Calculated properties

1. monoclinic PdSb₂S₄ (space group P2₁/c, #14), p-type carriers: HSE06 with spin–orbit coupling Seebeck coefficient at 600 K (doping 1e+18 per cm³) 532 μV/K, Seebeck coefficient at 600 K (doping 1e+19 per cm³) 336 μV/K, Seebeck coefficient at 600 K (doping 1e+20 per cm³) 156 μV/K, Seebeck coefficient at 600 K (doping 1e+21 per cm³) 47 μV/K
2. orthorhombic Ba₂SiN₂ (space group Cmce, #64), p-type carriers: r2SCAN with spin–orbit coupling (remark: The undoped crystal's own electrons and holes change the coefficient by 10 μV/K or more up to 10²⁰ per cm³ at 300 K, up to 10²⁰ at 600 K and up to 10²¹ at 900 K, and the second set's often at heavier doping and lower temperature too. Those values, of which some even have their sign reversed, hang on the overlap, and on giving electrons and holes the same relaxation time. r2SCAN can close a real gap) Seebeck coefficient at 600 K (doping 1e+18 per cm³) -4 μV/K, Seebeck coefficient at 600 K (doping 1e+19 per cm³) -1 μV/K, Seebeck coefficient at 600 K (doping 1e+20 per cm³) 25 μV/K, Seebeck coefficient at 600 K (doping 1e+21 per cm³) 27 μV/K
3. BaLu2O4 (space group Pnma), electrons: r2SCAN with spin–orbit coupling Seebeck coefficient at 600 K (doping 1e+18 per cm³) -536 μV/K, Seebeck coefficient at 600 K (doping 1e+19 per cm³) -339 μV/K, Seebeck coefficient at 600 K (doping 1e+20 per cm³) -157 μV/K, Seebeck coefficient at 600 K (doping 1e+21 per cm³) -41 μV/K
4. CaYCuTe2Se (space group Cmcm), holes: HSE06 with spin–orbit coupling Seebeck coefficient at 600 K (doping 1e+18 per cm³) 482 μV/K, Seebeck coefficient at 600 K (doping 1e+19 per cm³) 292 μV/K, Seebeck coefficient at 600 K (doping 1e+20 per cm³) 149 μV/K, Seebeck coefficient at 600 K (doping 1e+21 per cm³) 57 μV/K
5. CaNbO2N (space group Pmc21), holes: r2SCAN with spin–orbit coupling Seebeck coefficient at 600 K (doping 1e+18 per cm³) 706 μV/K, Seebeck coefficient at 600 K (doping 1e+19 per cm³) 508 μV/K, Seebeck coefficient at 600 K (doping 1e+20 per cm³) 311 μV/K, Seebeck coefficient at 600 K (doping 1e+21 per cm³) 129 μV/K
6. orthorhombic TeF₄ (space group P2₁2₁2₁, #19), n-type carriers: HSE06 with spin–orbit coupling Seebeck coefficient at 600 K (doping 1e+18 per cm³) -717 μV/K, Seebeck coefficient at 600 K (doping 1e+19 per cm³) -519 μV/K, Seebeck coefficient at 600 K (doping 1e+20 per cm³) -323 μV/K, Seebeck coefficient at 600 K (doping 1e+21 per cm³) -142 μV/K
7. tetragonal BaAl₂Te₄ (space group P4/nbm, #125), n-type carriers: r2SCAN with spin–orbit coupling Seebeck coefficient at 600 K (doping 1e+18 per cm³) -444 μV/K, Seebeck coefficient at 600 K (doping 1e+19 per cm³) -252 μV/K, Seebeck coefficient at 600 K (doping 1e+20 per cm³) -108 μV/K
8. CsAl(SO4)2 (space group P-3m1), electrons: r2SCAN with spin–orbit coupling Seebeck coefficient at 600 K (doping 1e+18 per cm³) -498 μV/K, Seebeck coefficient at 600 K (doping 1e+19 per cm³) -302 μV/K, Seebeck coefficient at 600 K (doping 1e+20 per cm³) -127 μV/K